DFT results

Bi<sub>3</sub>SbS<sub>6</sub> in P2<sub>1</sub>/m, No. 11 was studied in an optimally tuned hybrid with spin-orbit coupling, where its computed bandgap energy equals 1.18 eV.
The (110) surface of CuNiLiSi in F-43m, No. 216 (spin-unpolarized) was studied in r²SCAN, where its γ<sub>surf</sub> equals 1.23 J/m2.
Within r²SCAN, TiSc<sub>3</sub>C<sub>2</sub> in Pmma, No. 51 is found to have a net magnetization of 0.00 μ_B/atom.
The (11-20) surface of Al<sub>3</sub>Cu<sub>2</sub> in P-3m1, No. 164 was studied in r²SCAN, where its workfunction equals 4.56 eV.
BeCsSiH<sub>5</sub> in Pnnm, No. 58 was studied in r²SCAN, where its formation energy from the elements equals -0.19 eV atom⁻¹.
Within HSE06, Mg<sub>3</sub>P<sub>2</sub>O<sub>8</sub> in P2<sub>1</sub>/c, No. 14 is found to have a computed bandgap energy of 6.59 eV.
Cr<sub>4</sub>Gd<sub>4</sub>SiO<sub>20</sub> in I4<sub>1</sub>/a, No. 88 was studied in r²SCAN, where its modulus of elasticity in shear equals 47 GPa and its Young's modulus (Y) equals 124 GPa.
Within r²SCAN, interstitial He in GeSiO4 in C2 is found to have a binding energy of a single interstitial He atom of -0.39 eV and a V(host + one He atom) − V(host) of 15.3 Å³.
CsGe<sub>2</sub>SiP<sub>3</sub> in C2/m, No. 12 was studied in r²SCAN+rVV10, where its ⟨γ⟩_Wulff equals 0.36 J/m2, its fractional area of the dominant set of symmetry-equivalent faces on the Wulff polyhedron equals 33 %, its flatness of the Wulff construction equals 1.05, its elongation of the equilibrium morphology equals 2.28, its degree of sphericity of the equilibrium crystal habit equals 0.83 and its energy of formation for a particle 5 nanometres in size equals -0.213 eV atom⁻¹.
Within HSE06, VInO<sub>4</sub> in Cmcm, No. 63 is found to have a computed E<sub>g</sub> (direct) of 4.83 eV, a theoretical density of 4.67 g cm⁻³ and an E<sub>compound</sub> − E<sub>competing</sub> phases of -27 meV atom⁻¹. Experiment gives VInO4 (phase not stated) a density of 4.61 g/cm³ (crystalline phase).
The (112) surface of Mo<sub>2</sub>W<sub>2</sub>Ta in P4/nmm, No. 129 was studied in r²SCAN, where its γ<sub>surf</sub> equals 3.52 J/m2.
Within the study of doping limits (r²SCAN, against HSE06's band edges), α-GaN is found to have an n-type doping limit below the conduction band minimum of -1.20 eV and a VBM-referenced Fermi energy at the hole-doping limit of 0.14 eV.
AlGaBaO<sub>4</sub> in P6<sub>3</sub>, No. 173 was studied in PBEsol, where its volume equals 15.2 Å3/atom.
InBrCl2 in Fddd was studied in HSE06, where its computed E<sub>g</sub> (direct) equals 4.15 eV and its computed SOC-corrected band gap equals 4.10 eV.
Within r²SCAN, hexagonal indium niobium tungsten selenide InNbW3Se8 in P6_3/mmc is found to have a volume of 25.2 Å3/atom.
Within r²SCAN, Au<sub>2</sub>Ti<sub>3</sub>N<sub>2</sub> in R-3m, No. 166 is found to have a theoretical density of 10.36 g cm⁻³, an E<sub>compound</sub> − E<sub>competing</sub> phases of 51 meV atom⁻¹, an E<sub>coh</sub> of 5.62 eV atom⁻¹ and a DOS at E<sub>F</sub> of 0.51 per eV per atom.
Within r²SCAN+rVV10, Rb<sub>2</sub>Ge<sub>2</sub>Se<sub>5</sub> in Cm, No. 8 is found to have a net magnetization of 0.00 μ_B/atom.
Within r²SCAN, the (100) surface of ordered CoGe<sub>0.3</sub>Si<sub>0.7</sub> in P2<sub>1</sub>, No. 4 (remark: on (100), next to Co) is found to have a DFT-r2SCAN reaction barrier for H<sub>2</sub>O dissociation from the adsorbed molecular precursor of 1.27 eV, a r2SCAN activation energy for H<sub>2</sub>O dissociation from the gas phase of 0.64 eV and a transition-state energy E<sub>TS</sub> for dissociative adsorption of H<sub>2</sub>O (r²SCAN) of 0.64 eV.
Within r²SCAN, Zn<sub>4</sub>MgCu<sub>4</sub>Li<sub>6</sub>Si<sub>5</sub>S<sub>20</sub> in I-4, No. 82 is found to have a formation energy from the elements of -1.00 eV atom⁻¹.
ordered K<sub>0.5</sub>Na<sub>0.5</sub>TaO<sub>3</sub> in R3m, No. 160 was studied in r²SCAN, where its net magnetization equals 0.00 μ_B/atom.
The (010) surface of Zn<sub>4</sub>PSeSCl in Pc, No. 7 was studied in r²SCAN, where its ionization potential equals 5.80 eV.
Within HSE06, Nd2PdO4 in Cmce (remark: 4f levels left out) is found to have a computed bandgap energy of 1.53 eV.
Within r²SCAN, RuNaO<sub>3</sub> in Pnma, No. 62 is found to have a formation energy from the elements of -1.38 eV atom⁻¹.
Within r²SCAN, Cu<sub>4</sub>AcNd<sub>3</sub>O<sub>12</sub> in Im-3, No. 204 (remark: 4f moments left out) is found to have a maximum on-site magnetic moment of 0.70 Bohr magnetons, a magnetisation μ<sub>0M</sub> of 0.00 T and an energy by which FM order is favored over the best competing order of -80 meV per magnetic atom.